formula & case & method & remark & thermodynamic threshold energy at 0 K [eV] \\
\hline
dissociative ionization of gaseous NbCl₄(NCO) by electron impact to give NbCl₄ + NCO⁺ + 2 e⁻ & - & r²SCAN-D4//ωB97X-D3(BJ) & not checked against measurements & 15.04 \\
gas-phase dissociative ionization e⁻ + GeHMe2Cl → GeHMe2 + Cl⁺ + 2 e⁻ & - & r²SCAN-D4//ωB97X-D3(BJ) & not checked against measurements & 17.36 \\
the gas-phase dissociative electron attachment e⁻ + ZnMe(hfac) → Zn(hfac)⁻ + CH3 & hfac: hexafluoroacetylacetonato & B2GP-PLYP-D3(BJ)//ωB97X-D3(BJ) & not checked against measurements & 0.73 \\
PtBr(g) + e⁻ → Pt⁻(g) + Br(g) & - & B2GP-PLYP-D3(BJ)//ωB97X-D3(BJ) & not checked against measurements; includes a large, rough spin-orbit shift & 0.89 \\